formula	space group	system	functional	remark	result	observed
ZrNbSe2Te2	C2/m	-	rVV10	-	density of states within about 0.4 eV of the Fermi level 0.455 states/eV per atom	-
Rh8Al	I4/mmm, tetragonal	-	DFT-PBEsol	without LO-TO splitting	top optical phonon 292 cm⁻¹	-
SrLa2P(11-20) surface	R3m, rhombohedral	6.1 Å thick film	DFT-r2SCAN	-	surface energy 0.72 J/m²	-
hP12-WB2	-	selenium substituting for boron (site 3 of 3), on 1 of 32 sublattice sites	DFT-HSE06	-	density of states within about 0.4 eV of the Fermi level 0.213 states/eV per atom	-
MnIr3Al2	P-3m1, trigonal	gallium substituting for aluminum, on 1 of 12 sublattice sites	DFT-HSE06	doubtful: it includes the strain energy of another functional's geometry	substitution energy 1.03 eV	-
Mo2RhNi(100) surface	I4/mmm, tetragonal	7.5 Å thick film	DFT (LDA)	-	work function 4.69 eV	-
Ag5Cu3	Cm, monoclinic	neutral copper vacancy (next to 8 Ag and 4 Cu), Cu-rich environment, 32 atoms per supercell	DFT-r2SCAN	-	defect formation energy 0.75 eV	-
Ta2Nb4As3P3	P1, triclinic	hafnium substituting for niobium (site 3 of 4), on 1 of 16 sublattice sites	r²SCAN+SOC	doubtful: it includes the strain energy of another functional's geometry	substitution energy -0.31 eV	-
InGaBi2	-	(110) slab, thickness ≈ 13 Å, indices referred to the ordered cell, As substituted for the outermost Bi	DFT-PBEsol	doubtful	density of states within about 0.2 eV of the Fermi level 0.422 states/eV per atom	-
L21 MnCo2Si	-	-	OFR2	doubtful: the average over energy may be far from the value at the Fermi level itself, and can even change the other way	spin polarisation near the Fermi level 95.49 %	-
Pd2Cd5In	P3m1, trigonal	-	N12	doubtful: the cell and its end members may not have kept one structure	energy of mixing from PdIn3 and PdCd3 in the Cmcm structure -5.432 meV/atom	-
In2GaAl3As6	P31m, trigonal	-	DFT-r2SCAN	-	lattice constant a 7.105 Å; lattice constant c 6.748 Å	-
Cs2NaGaF6	R-3m	-	DFT-r2SCAN	-	lattice constant a 6.227 Å; lattice constant c 30.17 Å	a = 6.22, c = 30.19 Å (12L elpasolite, Cs2NaCrF6 type)
LaIn3Bi2(001) surface	C2/c, monoclinic	9.2 Å thick film	DFT-HSE06	-	calculated band gap 0.00 eV	-
Hf3Ge2	P4/mbm, tetragonal	tungsten substituting for hafnium (6-fold site), on 1 of 18 sublattice sites	r²SCAN+SOC	doubtful: it includes the strain energy of another functional's geometry	substitution energy 1.84 eV	-
Li3OsO4	C2/m	(010) surface, 5.8 Å film	DFT-PBEsol	not the ground state; doubtful: the cell isn't fully relaxed	net moment 0.12 μB per atom	-
Ru2RhAl3	P4/mmm, tetragonal	neutral aluminum vacancy (next to 4 Rh and 4 Ru), cell size N_atoms = 24	DFT-HSE06	-	density of states within about 0.4 eV of the Fermi level 0.538 states/eV per atom	-
Y2RhAl4Ge2(001) surface	I4/mmm, tetragonal	9.8 Å thick film	DFT-HSE06	-	density of states within about 0.2 eV of the Fermi level 0.539 states/eV per atom	-
MgVN2(11-20) surface	R-3m, rhombohedral	4.3 Å thick film	SCAN+rVV10	-	net moment 0.08 μB per atom	-
YCo9Si2	I4_1/amd, tetragonal	arsenic substituting for silicon, on 1 of 4 sublattice sites	DFT-r2SCAN	-	lattice constant a 9.611 Å; lattice constant c 6.400 Å; mean distance from the doped site to its 10 nearest neighbours 2.445 Å; change in volume per atom 0.897 %	-
Ba2FeCu3Ga10	Cm, monoclinic	-	MGGAC	-	density of states within about 0.4 eV of the Fermi level 0.344 states/eV per atom	-
HfS2Br2	C2/m, monoclinic	freestanding sheet, 1-layer-thick film	SCAN+rVV10	-	energy of formation -1.40 eV per atom	-
ZrNb4CrC6	P2/m, monoclinic	neutral carbon vacancy (site 1 of 4), 24-atom host supercell, chemical potentials taken from the elemental phases	DFT-r2SCAN	not the ground state; doubtful	defect formation energy 0.66 eV	-
C14 Be2W	P6_3/mmc, hexagonal	tantalum substituting for tungsten, on 1 of 12 sublattice sites	DFT-HSE06	doubtful: it includes the strain energy of another functional's geometry	substitution energy 0.16 eV	-
MgZn4S3Te2(11-20) surface	R3m, rhombohedral	4.0 Å thick film	DFT-r2SCAN	-	electron affinity 2.84 eV	-
Hf3Ti2S4Se6	Cm, monoclinic	freestanding sheet, 1-layer-thick film	vdW-DF	-	electron affinity 5.32 eV	-
KScO2	P63/mmc	(11-20) surface, 4.8 Å film	DFT-HSE06	-	calculated smallest direct gap 3.207 eV	-
Pd2CuAl3	P-3m1, trigonal	-	DFT-PBEsol	-	volume 13.7 Å³ per atom	-
Zn2SiO4	I-42d	Cr substituting for Zn, 1 in 12	DFT-PBEsol	-	net spin moment of the cell 3.926 μB; largest spin moment on one atom 3.071 μB	-
LuPtSn(10-10) surface	P-62m, hexagonal	19.1 Å thick film	DFT-PBEsol	-	density of states within about 0.2 eV of the Fermi level 0.449 states/eV per atom	-
Ba2BiTaO6	R-3, rhombohedral	lanthanum substituting for tantalum, on 1 of 4 sublattice sites	DFT-r2SCAN	doubtful	net spin moment of the cell 2 μB	-
Sc2ZrO(11-20) surface	P6_3/mmc, hexagonal	7.9 Å thick film	DFT (LDA)	-	work function 3.29 eV	-